Relaxed structures from a DFT study of the etch step *NiBr + *Br → NiBr2(g) (the Ni is an adatom, and takes Br from the terrace) on Ni(111) with 4.8 Br per nm² on its terrace

They can include metastable forms and reference structures, such as a clean host or a free molecule. Learned potentials proposed many of the starting structures, and made any amorphous part.

A slab (Br5Ni65, net moment 51.1 μB), relaxed in r2SCAN+rVV10 with the first 32 atoms held:
70
Lattice="9.8011 0 0 -4.9006 8.488 0 0 0 22.5" pbc="T T F"
Ni 0 1.415 6
Ni 2.45 1.415 6
Ni 4.901 1.415 6
Ni 7.351 1.415 6
Ni -1.225 3.537 6
Ni 1.225 3.537 6
Ni 3.675 3.537 6
Ni 6.126 3.537 6
Ni -2.45 5.659 6
Ni 0 5.659 6
Ni 2.45 5.659 6
Ni 4.901 5.659 6
Ni -3.675 7.781 6
Ni -1.225 7.781 6
Ni 1.225 7.781 6
Ni 3.675 7.781 6
Ni 1.225 0.707 8.001
Ni 3.675 0.707 8.001
Ni 6.126 0.707 8.001
Ni 8.576 0.707 8.001
Ni 0 2.829 8.001
Ni 2.45 2.829 8.001
Ni 4.901 2.829 8.001
Ni 7.351 2.829 8.001
Ni -1.225 4.951 8.001
Ni 1.225 4.951 8.001
Ni 3.675 4.951 8.001
Ni 6.126 4.951 8.001
Ni -2.45 7.073 8.001
Ni 0 7.073 8.001
Ni 2.45 7.073 8.001
Ni 4.901 7.073 8.001
Ni 2.458 0.001 9.981
Ni -1.224 2.128 9.996
Ni 1.213 2.108 10.008
Ni 3.663 2.132 10.018
Ni 6.129 2.118 10.024
Ni -2.451 4.247 9.978
Ni 2.458 4.233 9.97
Ni 4.894 4.228 10.014
Ni -0.003 4.253 10.014
Ni -3.666 6.368 10.003
Ni -1.216 6.365 10.027
Ni 1.22 6.366 9.976
Ni 3.696 6.387 9.983
Ni -4.895 8.487 9.99
Ni -0.001 8.482 10.002
Ni 2.44 8.483 10.002
Ni 1.212 3.507 11.919
Ni 2.495 5.67 11.871
Ni -0.002 1.431 11.996
Ni 2.438 1.425 12.01
Ni 4.902 1.428 11.958
Ni 7.315 1.406 11.993
Ni 6.118 3.528 12.006
Ni -1.218 3.553 12.004
Ni -2.453 5.652 11.985
Ni 4.895 5.668 11.952
Ni -3.669 7.762 11.987
Ni -1.232 7.792 11.993
Ni 1.212 7.766 12.018
Ni 3.682 7.751 11.989
Ni 3.665 3.543 12.125
Ni 0.049 5.643 12.069
Ni 1.802 4.724 13.807
Br 2.414 0.016 13.985
Br 8.535 0.669 13.957
Br -2.447 4.289 13.989
Br 0.628 6.664 14.265
Br 3.7 3.708 14.556

A slab (Br5Ni65, net moment 51.1 μB), relaxed in r2SCAN+rVV10 with the first 32 atoms held:
70
Lattice="9.8011 0 0 -4.9006 8.488 0 0 0 22.5" pbc="T T F"
Ni 0 1.415 6
Ni 2.45 1.415 6
Ni 4.901 1.415 6
Ni 7.351 1.415 6
Ni -1.225 3.537 6
Ni 1.225 3.537 6
Ni 3.675 3.537 6
Ni 6.126 3.537 6
Ni -2.45 5.659 6
Ni 0 5.659 6
Ni 2.45 5.659 6
Ni 4.901 5.659 6
Ni -3.675 7.781 6
Ni -1.225 7.781 6
Ni 1.225 7.781 6
Ni 3.675 7.781 6
Ni 1.225 0.707 8.001
Ni 3.675 0.707 8.001
Ni 6.126 0.707 8.001
Ni 8.576 0.707 8.001
Ni 0 2.829 8.001
Ni 2.45 2.829 8.001
Ni 4.901 2.829 8.001
Ni 7.351 2.829 8.001
Ni -1.225 4.951 8.001
Ni 1.225 4.951 8.001
Ni 3.675 4.951 8.001
Ni 6.126 4.951 8.001
Ni -2.45 7.073 8.001
Ni 0 7.073 8.001
Ni 2.45 7.073 8.001
Ni 4.901 7.073 8.001
Ni 0.017 0 10.014
Ni 7.333 0 10.008
Ni -1.216 2.12 9.975
Ni 1.224 2.131 10.015
Ni 3.666 2.129 9.961
Ni 6.159 2.134 9.962
Ni 0.002 4.241 10
Ni 2.458 4.236 10.017
Ni 4.904 4.235 9.987
Ni -2.445 4.251 10.039
Ni -3.67 6.362 9.976
Ni -1.211 6.358 10.027
Ni 1.224 6.37 10.016
Ni 3.667 6.36 10.019
Ni -2.446 8.487 9.992
Ni -0.018 8.451 9.998
Ni 4.935 1.413 11.805
Ni 0.013 1.399 12.01
Ni 2.449 1.416 11.953
Ni 7.358 1.416 11.983
Ni -1.243 3.527 12.003
Ni 1.249 3.501 12.004
Ni 6.122 3.548 12.013
Ni -2.454 5.636 11.995
Ni -0.005 5.657 12.002
Ni 2.472 5.681 12.012
Ni 4.878 5.668 11.953
Ni -3.712 7.789 11.999
Ni 3.668 7.769 11.957
Ni 3.703 3.51 12.059
Ni -1.231 7.818 12.069
Ni 1.213 7.82 12.098
Ni 4.013 1.445 13.813
Br -1.188 2.089 13.984
Br 1.255 4.891 13.957
Br -2.676 6.94 14
Br 4.879 3.646 14.252
Br 0.737 8.349 14.463

A slab (Br5Ni65, net moment 50.9 μB), relaxed in r2SCAN+rVV10 with the first 32 atoms held:
70
Lattice="9.8011 0 0 -4.9006 8.488 0 0 0 22.5" pbc="T T F"
Ni 0 1.415 6
Ni 2.45 1.415 6
Ni 4.901 1.415 6
Ni 7.351 1.415 6
Ni -1.225 3.537 6
Ni 1.225 3.537 6
Ni 3.675 3.537 6
Ni 6.126 3.537 6
Ni -2.45 5.659 6
Ni 0 5.659 6
Ni 2.45 5.659 6
Ni 4.901 5.659 6
Ni -3.675 7.781 6
Ni -1.225 7.781 6
Ni 1.225 7.781 6
Ni 3.675 7.781 6
Ni 1.225 0.707 8.001
Ni 3.675 0.707 8.001
Ni 6.126 0.707 8.001
Ni 8.576 0.707 8.001
Ni 0 2.829 8.001
Ni 2.45 2.829 8.001
Ni 4.901 2.829 8.001
Ni 7.351 2.829 8.001
Ni -1.225 4.951 8.001
Ni 1.225 4.951 8.001
Ni 3.675 4.951 8.001
Ni 6.126 4.951 8.001
Ni -2.45 7.073 8.001
Ni 0 7.073 8.001
Ni 2.45 7.073 8.001
Ni 4.901 7.073 8.001
Ni 0.008 0.015 9.999
Ni 1.235 2.115 9.985
Ni 3.699 2.103 9.994
Ni 6.126 2.133 10.012
Ni 8.566 2.121 10.008
Ni -0.002 4.239 10.01
Ni 2.423 4.237 9.985
Ni 4.917 4.268 10.011
Ni -3.665 6.364 10.005
Ni -1.231 6.365 9.981
Ni 1.215 6.365 10.004
Ni 3.68 6.365 9.969
Ni -2.454 8.487 10.025
Ni -0.006 8.484 9.992
Ni 2.457 8.485 9.99
Ni 7.349 4.234 10.053
Ni 3.654 3.579 11.88
Ni 2.443 5.637 11.939
Ni 0.02 1.418 11.983
Ni 2.49 1.432 11.991
Ni 4.892 1.4 12.018
Ni 7.356 1.409 11.985
Ni -1.252 3.525 12.004
Ni 1.263 3.547 12.039
Ni -2.441 5.647 12.002
Ni 0.012 5.668 11.999
Ni 4.891 5.655 12.009
Ni 1.249 7.732 11.951
Ni -3.658 7.822 12.001
Ni -1.242 7.783 12.01
Ni 3.673 7.781 11.957
Ni 6.098 3.564 12.133
Ni 3.886 2.467 13.805
Br 6.348 0.438 13.973
Br -0.004 2.777 13.982
Br -1.228 6.357 13.991
Br 4.863 7.224 13.955
Br 5.655 3.77 14.582

A slab (Br3Ni64, net moment 50.3 μB), relaxed in r2SCAN+rVV10 with the first 32 atoms held:
67
Lattice="9.8011 0 0 -4.9006 8.488 0 0 0 22.5" pbc="T T F"
Ni 0 1.415 6
Ni 2.45 1.415 6
Ni 4.901 1.415 6
Ni 7.351 1.415 6
Ni -1.225 3.537 6
Ni 1.225 3.537 6
Ni 3.675 3.537 6
Ni 6.126 3.537 6
Ni -2.45 5.659 6
Ni 0 5.659 6
Ni 2.45 5.659 6
Ni 4.901 5.659 6
Ni -3.675 7.781 6
Ni -1.225 7.781 6
Ni 1.225 7.781 6
Ni 3.675 7.781 6
Ni 1.225 0.707 8.001
Ni 3.675 0.707 8.001
Ni 6.126 0.707 8.001
Ni 8.576 0.707 8.001
Ni 0 2.829 8.001
Ni 2.45 2.829 8.001
Ni 4.901 2.829 8.001
Ni 7.351 2.829 8.001
Ni -1.225 4.951 8.001
Ni 1.225 4.951 8.001
Ni 3.675 4.951 8.001
Ni 6.126 4.951 8.001
Ni -2.45 7.073 8.001
Ni 0 7.073 8.001
Ni 2.45 7.073 8.001
Ni 4.901 7.073 8.001
Ni 1.23 2.118 9.972
Ni 3.698 2.107 10.007
Ni 6.128 2.115 9.977
Ni 8.568 2.116 10.008
Ni -2.45 4.249 9.993
Ni 2.456 4.246 9.978
Ni 0.008 4.255 9.994
Ni 4.909 4.258 10.018
Ni -3.667 6.362 10.011
Ni -1.221 6.366 9.986
Ni 1.227 6.38 10.028
Ni 3.682 6.368 9.98
Ni -4.893 8.479 9.98
Ni -2.453 8.471 10.03
Ni -0.006 8.481 10.001
Ni 2.46 8.478 10.008
Ni 0.02 1.448 11.954
Ni 2.446 1.436 11.97
Ni 4.871 1.436 12.006
Ni 7.386 1.442 11.995
Ni -1.208 3.518 11.955
Ni 1.241 3.525 11.964
Ni 3.664 3.531 11.971
Ni 6.122 3.542 11.959
Ni -2.438 5.625 11.999
Ni 0.026 5.635 12.016
Ni 2.445 5.623 11.958
Ni 4.896 5.616 12.017
Ni -3.666 7.813 12.004
Ni -1.246 7.777 12.013
Ni 1.244 7.762 11.997
Ni 3.673 7.784 11.975
Br 6.163 0.77 13.959
Br -1.202 6.296 13.994
Br 4.84 7.082 13.966

A slab (Br3Ni64, net moment 49.9 μB), relaxed in r2SCAN+rVV10 with the first 32 atoms held:
67
Lattice="9.8011 0 0 -4.9006 8.488 0 0 0 22.5" pbc="T T F"
Ni 0 1.415 6
Ni 2.45 1.415 6
Ni 4.901 1.415 6
Ni 7.351 1.415 6
Ni -1.225 3.537 6
Ni 1.225 3.537 6
Ni 3.675 3.537 6
Ni 6.126 3.537 6
Ni -2.45 5.659 6
Ni 0 5.659 6
Ni 2.45 5.659 6
Ni 4.901 5.659 6
Ni -3.675 7.781 6
Ni -1.225 7.781 6
Ni 1.225 7.781 6
Ni 3.675 7.781 6
Ni 1.225 0.707 8.001
Ni 3.675 0.707 8.001
Ni 6.126 0.707 8.001
Ni 8.576 0.707 8.001
Ni 0 2.829 8.001
Ni 2.45 2.829 8.001
Ni 4.901 2.829 8.001
Ni 7.351 2.829 8.001
Ni -1.225 4.951 8.001
Ni 1.225 4.951 8.001
Ni 3.675 4.951 8.001
Ni 6.126 4.951 8.001
Ni -2.45 7.073 8.001
Ni 0 7.073 8.001
Ni 2.45 7.073 8.001
Ni 4.901 7.073 8.001
Ni 0.022 0.008 10.04
Ni 4.887 0.008 10.04
Ni 7.355 0.006 9.979
Ni -1.219 2.125 9.983
Ni 1.228 2.12 9.992
Ni 3.68 2.12 9.99
Ni 6.127 2.126 9.984
Ni 0 4.238 9.983
Ni 2.454 4.221 10.04
Ni 4.908 4.237 9.983
Ni -3.666 6.363 9.983
Ni -1.228 6.363 9.984
Ni 1.222 6.36 9.979
Ni 3.686 6.36 9.98
Ni -2.446 8.485 9.99
Ni -2.447 4.242 10.057
Ni 2.455 1.412 11.942
Ni 7.355 1.376 11.941
Ni 0.035 5.674 11.941
Ni 4.874 5.674 11.942
Ni -0.005 1.379 12.014
Ni 4.913 1.379 12.015
Ni -1.24 3.545 12.009
Ni 6.15 3.546 12.01
Ni 1.254 3.559 12.014
Ni 3.656 3.558 12.013
Ni -2.446 5.633 12.01
Ni 2.454 5.679 11.972
Ni -3.704 7.787 12.013
Ni -1.188 7.787 12.014
Ni 1.249 7.767 11.973
Ni 3.66 7.767 11.972
Br 0.001 2.829 13.976
Br 4.911 2.831 13.977
Br -2.445 7.064 13.977

A slab (Br3Ni64, net moment 50.1 μB), relaxed in r2SCAN+rVV10 with the first 32 atoms held:
67
Lattice="9.8011 0 0 -4.9006 8.488 0 0 0 22.5" pbc="T T F"
Ni 0 1.415 6
Ni 2.45 1.415 6
Ni 4.901 1.415 6
Ni 7.351 1.415 6
Ni -1.225 3.537 6
Ni 1.225 3.537 6
Ni 3.675 3.537 6
Ni 6.126 3.537 6
Ni -2.45 5.659 6
Ni 0 5.659 6
Ni 2.45 5.659 6
Ni 4.901 5.659 6
Ni -3.675 7.781 6
Ni -1.225 7.781 6
Ni 1.225 7.781 6
Ni 3.675 7.781 6
Ni 1.225 0.707 8.001
Ni 3.675 0.707 8.001
Ni 6.126 0.707 8.001
Ni 8.576 0.707 8.001
Ni 0 2.829 8.001
Ni 2.45 2.829 8.001
Ni 4.901 2.829 8.001
Ni 7.351 2.829 8.001
Ni -1.225 4.951 8.001
Ni 1.225 4.951 8.001
Ni 3.675 4.951 8.001
Ni 6.126 4.951 8.001
Ni -2.45 7.073 8.001
Ni 0 7.073 8.001
Ni 2.45 7.073 8.001
Ni 4.901 7.073 8.001
Ni 2.452 0 9.975
Ni 4.913 0.013 10.02
Ni 9.798 0.002 9.99
Ni -1.219 2.118 9.985
Ni 1.217 2.129 10.04
Ni 3.682 2.123 9.978
Ni 6.143 2.112 10.02
Ni 0.009 4.24 9.98
Ni 2.467 4.235 10.012
Ni 4.903 4.238 9.978
Ni 7.346 4.227 10.02
Ni -3.675 6.364 9.975
Ni -1.202 6.352 10.01
Ni 1.233 6.361 9.98
Ni 3.666 6.37 10.041
Ni 2.457 8.485 9.985
Ni 0.034 1.422 12.016
Ni 2.444 1.385 11.958
Ni 4.892 1.377 12.013
Ni 7.348 1.416 11.993
Ni 1.225 3.508 12.008
Ni 3.673 3.538 11.981
Ni -1.24 3.556 11.951
Ni 6.154 3.563 12.012
Ni -2.454 5.672 11.973
Ni -0.033 5.678 12.005
Ni 2.475 5.673 12.008
Ni 4.923 5.679 11.958
Ni 3.687 7.748 12.016
Ni -3.644 7.763 11.954
Ni -1.239 7.777 11.973
Ni 1.201 7.784 11.95
Br 8.576 0.707 13.978
Br 4.893 2.835 13.966
Br 1.223 4.952 13.969

A slab (Br5Ni65, net moment 50.8 μB), relaxed in r2SCAN+rVV10 with the first 32 atoms held:
70
Lattice="9.8011 0 0 -4.9006 8.488 0 0 0 22.5" pbc="T T F"
Ni 0 1.415 6
Ni 2.45 1.415 6
Ni 4.901 1.415 6
Ni 7.351 1.415 6
Ni -1.225 3.537 6
Ni 1.225 3.537 6
Ni 3.675 3.537 6
Ni 6.126 3.537 6
Ni -2.45 5.659 6
Ni 0 5.659 6
Ni 2.45 5.659 6
Ni 4.901 5.659 6
Ni -3.675 7.781 6
Ni -1.225 7.781 6
Ni 1.225 7.781 6
Ni 3.675 7.781 6
Ni 1.225 0.707 8.001
Ni 3.675 0.707 8.001
Ni 6.126 0.707 8.001
Ni 8.576 0.707 8.001
Ni 0 2.829 8.001
Ni 2.45 2.829 8.001
Ni 4.901 2.829 8.001
Ni 7.351 2.829 8.001
Ni -1.225 4.951 8.001
Ni 1.225 4.951 8.001
Ni 3.675 4.951 8.001
Ni 6.126 4.951 8.001
Ni -2.45 7.073 8.001
Ni 0 7.073 8.001
Ni 2.45 7.073 8.001
Ni 4.901 7.073 8.001
Ni 4.896 0.015 10.011
Ni -1.22 2.118 9.976
Ni 1.213 2.119 10.024
Ni 3.678 2.117 9.961
Ni 6.137 2.114 10.019
Ni 2.437 4.243 9.978
Ni 7.348 4.239 10.023
Ni 0.005 4.253 10.033
Ni 4.913 4.255 9.985
Ni -3.673 6.369 9.978
Ni -1.23 6.364 10.004
Ni 1.219 6.369 9.976
Ni 3.677 6.369 10.021
Ni -4.89 8.486 9.997
Ni -2.444 8.477 10.021
Ni 2.44 8.479 10.002
Ni 2.448 1.412 11.947
Ni 3.664 3.574 11.876
Ni 0.024 1.417 12.003
Ni 4.874 1.449 12.04
Ni 7.35 1.418 11.98
Ni -1.221 3.543 11.961
Ni 6.125 3.518 12.029
Ni -2.459 5.632 11.999
Ni -0.002 5.633 12.002
Ni 2.456 5.651 11.955
Ni 4.886 5.655 12
Ni -3.65 7.777 12.007
Ni -1.236 7.808 12.011
Ni 1.229 7.782 11.977
Ni 3.662 7.752 11.987
Ni 1.227 3.534 12.094
Ni 3.183 2.567 13.863
Br 8.592 0.663 13.957
Br 6.119 6.308 13.987
Br 0.049 7.097 13.966
Br 5.461 2.465 14.265
Br 1.228 3.54 14.522

A slab (Br5Ni65, net moment 50.8 μB), relaxed in r2SCAN+rVV10 with the first 32 atoms held:
70
Lattice="9.8011 0 0 -4.9006 8.488 0 0 0 22.5" pbc="T T F"
Ni 0 1.415 6
Ni 2.45 1.415 6
Ni 4.901 1.415 6
Ni 7.351 1.415 6
Ni -1.225 3.537 6
Ni 1.225 3.537 6
Ni 3.675 3.537 6
Ni 6.126 3.537 6
Ni -2.45 5.659 6
Ni 0 5.659 6
Ni 2.45 5.659 6
Ni 4.901 5.659 6
Ni -3.675 7.781 6
Ni -1.225 7.781 6
Ni 1.225 7.781 6
Ni 3.675 7.781 6
Ni 1.225 0.707 8.001
Ni 3.675 0.707 8.001
Ni 6.126 0.707 8.001
Ni 8.576 0.707 8.001
Ni 0 2.829 8.001
Ni 2.45 2.829 8.001
Ni 4.901 2.829 8.001
Ni 7.351 2.829 8.001
Ni -1.225 4.951 8.001
Ni 1.225 4.951 8.001
Ni 3.675 4.951 8.001
Ni 6.126 4.951 8.001
Ni -2.45 7.073 8.001
Ni 0 7.073 8.001
Ni 2.45 7.073 8.001
Ni 4.901 7.073 8.001
Ni 0.003 0.002 9.991
Ni 2.455 0.002 9.979
Ni -1.223 2.127 9.997
Ni 1.213 2.112 10.017
Ni 3.664 2.128 10.009
Ni 6.128 2.117 10.024
Ni -2.449 4.246 9.979
Ni -0.003 4.246 10.014
Ni 2.456 4.233 9.974
Ni 4.897 4.229 10.008
Ni -3.668 6.369 9.999
Ni -1.218 6.365 10.023
Ni 1.222 6.364 9.976
Ni 3.693 6.385 9.989
Ni -0.002 8.481 10.002
Ni 2.44 8.483 10.004
Ni 2.49 5.664 11.888
Ni 4.892 5.666 11.947
Ni 0.003 1.445 11.999
Ni 2.438 1.426 12.005
Ni 4.903 1.426 11.953
Ni 7.315 1.408 11.991
Ni 1.225 3.537 11.954
Ni 6.12 3.53 12.004
Ni -1.218 3.556 12.011
Ni 0.042 5.649 12.038
Ni -2.454 5.655 11.983
Ni -3.675 7.764 11.981
Ni -1.236 7.791 11.992
Ni 1.209 7.766 12.023
Ni 3.679 7.751 11.993
Ni 3.674 3.538 12.079
Ni 1.782 4.784 13.872
Br 2.379 0.004 13.978
Br 8.53 0.679 13.953
Br -2.47 4.299 13.99
Br 0.604 6.728 14.253
Br 3.606 3.57 14.499

A slab (Br5Ni65, net moment 50.7 μB), relaxed in r2SCAN+rVV10 with the first 32 atoms held:
70
Lattice="9.8011 0 0 -4.9006 8.488 0 0 0 22.5" pbc="T T F"
Ni 0 1.415 6
Ni 2.45 1.415 6
Ni 4.901 1.415 6
Ni 7.351 1.415 6
Ni -1.225 3.537 6
Ni 1.225 3.537 6
Ni 3.675 3.537 6
Ni 6.126 3.537 6
Ni -2.45 5.659 6
Ni 0 5.659 6
Ni 2.45 5.659 6
Ni 4.901 5.659 6
Ni -3.675 7.781 6
Ni -1.225 7.781 6
Ni 1.225 7.781 6
Ni 3.675 7.781 6
Ni 1.225 0.707 8.001
Ni 3.675 0.707 8.001
Ni 6.126 0.707 8.001
Ni 8.576 0.707 8.001
Ni 0 2.829 8.001
Ni 2.45 2.829 8.001
Ni 4.901 2.829 8.001
Ni 7.351 2.829 8.001
Ni -1.225 4.951 8.001
Ni 1.225 4.951 8.001
Ni 3.675 4.951 8.001
Ni 6.126 4.951 8.001
Ni -2.45 7.073 8.001
Ni 0 7.073 8.001
Ni 2.45 7.073 8.001
Ni 4.901 7.073 8.001
Ni 2.456 0.001 9.975
Ni 1.213 2.112 10.014
Ni 3.664 2.13 10.006
Ni 6.124 2.125 10.033
Ni 8.573 2.118 9.978
Ni 2.459 4.239 9.981
Ni 4.889 4.239 10.018
Ni 7.346 4.247 9.975
Ni 0 4.252 9.997
Ni -3.674 6.366 9.991
Ni -1.222 6.364 10.024
Ni 1.234 6.367 9.98
Ni 3.708 6.378 10.028
Ni 0 8.481 9.999
Ni 2.441 8.477 10.009
Ni 4.899 8.486 9.992
Ni -1.208 3.547 11.949
Ni 2.49 5.659 11.919
Ni -0.001 1.449 11.991
Ni 2.432 1.423 11.997
Ni 4.906 1.428 11.952
Ni 7.318 1.425 11.996
Ni 1.208 3.542 11.952
Ni 6.13 3.506 12.002
Ni 0.027 5.645 12.035
Ni -2.408 5.653 11.962
Ni 4.899 5.665 12.029
Ni -3.675 7.782 11.963
Ni -1.235 7.791 11.99
Ni 1.21 7.768 12.023
Ni 3.676 7.758 12.014
Ni 3.645 3.521 12.094
Ni 1.654 4.811 13.881
Br 8.512 0.76 13.965
Br 6.348 4.896 13.958
Br -2.549 8.484 13.967
Br 0.56 6.787 14.248
Br 3.272 3.377 14.527
